HSE06 predicts that Sc_Hf–N_O in m-HfO2 (remark: N_O–Sc_Hf(+4) has rearranged away from the named sites) has a magnetic moment (q = +4) of 0 μB.

HSE06 predicts that H_i–Al_Si in low quartz (SiO2) has a magnetic moment (q = +1) of 1 μB and a magnetic moment (q = 0) of 0 μB.

HSE06 gives Te_Si–Se_Si in diamond cubic Si [Fd-3m] a magnetic moment (q = +2) of 0 μB, a magnetic moment (q = +1) of 1 μB and a magnetic moment (q = 0) of 0 μB.

HSE06 predicts that H_i–Ga_Al in α-Al2O3 (remark: some electrons of Ga_Al–H_i(-2) may be the host's own) has a magnetic moment (q = -2) of 1 μB.

HSE06 gives N on O's site next to Sc on Zr's site in monoclinic ZrO2 [P21/c] a magnetic moment (q = +1) of 1 μB and a magnetic moment (q = -2) of 0 μB.

HSE06 gives Si on C's site next to a vacancy of C in 4H-SiC [P63mc] (remark: Si_C–v_C(-2) can rearrange into a lower defect; Si_C–v_C can rearrange into a lower defect) a magnetic moment (q = -2) of 0 μB.

HSE06 gives H_i–F_i in wurtzite GaN (remark: F_i–H_i can rearrange into a lower defect) a magnetic moment (q = +1) of 1 μB and a magnetic moment (q = 0) of 0 μB.

HSE06 gives Ta_Hf–Ga_Hf in ordered Hf0.5Zr0.5O2 [Pc] (ordered alloy structure) (remark: the host may rearrange around Ga_Hf–Ta_Hf(+2)) a magnetic moment (q = +2) of 2 μB.